First-principles data

monoclinic Li3BiBr6 (C2) by r²SCAN+rVV10 → net magnetization 0.0 μB per atom
rhombohedral Y3Ir7B2 (R-3m) by DFT (r2SCAN) → crystal density 14.41 g/cm^3, formation energy with respect to competing phases 32 meV atom⁻¹, cohesive energy (E_coh) 7.02 eV atom⁻¹, N(EF) 0.85 per eV per atom
monoclinic NaMgBO3 (C2/c), (001) slab by DFT (r2SCAN) → E_surf 1.2 J/m²
tetragonal ordered Ge0.75Si0.25 (P-4m2), Rh(Si) by the study of a defect (r²SCAN, against HSE06's band edges) → defect formation energy E_f (EF at midgap, most favorable chemical potentials) 2.23 eV, E_form (lowest-energy defect site, midgap EF, growth conditions favouring the defect) 2.23 eV
Dion–Jacobson CsBiNb2O7 by DFT (r2SCAN) → bulk modulus B0 63 GPa
tetragonal SrGaAlS4 (P4/nbm) by r²SCAN+U ΔSCF, scaled to measurement → estimated energy of the first Ce³⁺ 4f–5d absorption band 3.16 eV
monoclinic Sr4ZrRu3O12 (C2/m), (11-1) slab by DFT (r2SCAN) → ΔE_H* (anion site) -0.70 eV
M-type HoTaO4 by DFT (r2SCAN) → atomic volume 12 Å³ per atom